DFT results

formula & space group & functional & remark & result \\
\hline
LaPbSbO6 & P312 & mBJ & doubtful & hole conductivity effective mass (directional harmonic mean) 2.715 m0 \\
tetragonal CdCaK$_{2}$Sb$_{2}$ & P-4m2, No. 115 & HLE17 & doubtful & hole conductivity effective mass (directional harmonic mean) 0.494 m0 \\
tetragonal AlTlPAs & P-4m2, No. 115 & DFT (LDA) & doubtful: the gap is so narrow that the bands may be inverted & hole conductivity effective mass (directional harmonic mean) 0.055 m0 \\
orthorhombic In$_{2}$ScN$_{3}$ & Cmc2$_{1}$, No. 36 & AK13 & - & hole conductivity effective mass (directional harmonic mean) 0.863 m0 \\
tetragonal AgTlSe & P4/nmm, No. 129 & LDA (VWN) & doubtful: the gap is so narrow that the bands may be inverted & hole conductivity effective mass (directional harmonic mean) 0.561 m0 \\
rhombohedral Al$_{4}$ZnAs$_{4}$Se & R3m, No. 160 & PBEsol+SOC & - & hole conductivity effective mass (directional harmonic mean) 0.266 m0 \\
tetragonal BeMg$_{3}$N$_{2}$O & P4/mmm, No. 123 & DFT (LDA) & doubtful & hole conductivity effective mass (directional harmonic mean) 1.207 m0 \\
rhombohedral TaLaCa$_{2}$O$_{6}$ & R-3, No. 148 & MS0 & - & hole conductivity effective mass (directional harmonic mean) 3.063 m0 \\
orthorhombic ZnMg$_{3}$O$_{2}$S$_{2}$ & Pmm2, No. 25 & mBEEF & - & hole conductivity effective mass (directional harmonic mean) 0.598 m0 \\
triclinic Al$_{4}$Se$_{5}$S & P1, No. 1 & DFT-r2SCAN & - & hole conductivity effective mass (directional harmonic mean) 1.215 m0; ω$_{max}$(Γ) of the simulation cell 429.6 1/cm; excess enthalpy over a mechanical mixture of Cc Al$_{2}$Se$_{3}$ and Cc Al$_{2}$S$_{3}$ 5.860 meV per atom \\
tetragonal PbCs$_{2}$Cl$_{4}$Br$_{2}$ & I4/mmm, No. 139 & MS-PBEl & doubtful & hole conductivity effective mass (directional harmonic mean) 2.157 m0 \\
rhombohedral AuCa$_{2}$P & R3m, No. 160 & TASK & - & hole conductivity effective mass (directional harmonic mean) 1.171 m0 \\
trigonal Zn$_{3}$HgCd$_{2}$Te$_{6}$ & P3m1, No. 156 & DFT-r2SCAN & - & hole conductivity effective mass (directional harmonic mean) 0.223 m0 \\
tetragonal AgLi$_{2}$SO$_{4}$F & P-42m, No. 111 & DFT-r2SCAN & - & hole conductivity effective mass (directional harmonic mean) 1.403 m0; ω$_{max}$(Γ) of the simulation cell 1105 1/cm \\
monoclinic Ti$_{2}$Tl$_{2}$O$_{7}$ & C2/m, No. 12 & N12 & doubtful & hole conductivity effective mass (directional harmonic mean) 1.499 m0 \\
tetragonal Li$_{2}$N$_{3}$Br & P4/mbm, No. 127 & revTPSS & doubtful & hole conductivity effective mass (directional harmonic mean) 0.946 m0 \\